{"formula": "monoclinic Sc₄N₂Se₃", "sg": "C2/m", "case": "(010) slab, 7.3 Å film", "xc": "HSEsol", "ionization potential (IP) [eV]": 5.34}
{"formula": "theta-Al₂O₃", "case": "(100) slab, 22.9 Å film", "xc": "r2SCAN+rVV10", "ionization potential (IP) [eV]": 7.09}
{"formula": "tetragonal K₂PtH₄", "sg": "P4₂/mnm", "case": "(100) slab, 5.6 Å film", "xc": "DFT (LDA)", "ionization potential (IP) [eV]": 5.00}
{"formula": "Li2HfCl6", "sg": "R-3", "case": "sheet, 2 layers", "xc": "HSE06+D3", "ionization potential (IP) [eV]": 9.11}
{"formula": "trigonal As", "sg": "P3̄m1", "case": "two-dimensional crystal, 4 layers", "xc": "r2SCAN+D3(BJ)", "ionization potential (IP) [eV]": 4.65}
{"formula": "monoclinic W₂Mo₃S₆Se₄", "sg": "Cm", "case": "two-dimensional crystal, 2 layers", "xc": "HISS+SOC", "ionization potential (IP) [eV]": 5.83}
{"formula": "tetragonal AgCuAl₂Se₄", "sg": "I4̄2m", "case": "(100) slab, 5.6 Å film", "xc": "HISS+SOC", "ionization potential (IP) [eV]": 6.54}
{"formula": "rhombohedral CdHg₃Se₂Te₂", "sg": "R3m", "case": "(112̄0) slab, 11.2 Å film", "xc": "DFT-HSE06", "ionization potential (IP) [eV]": 5.55}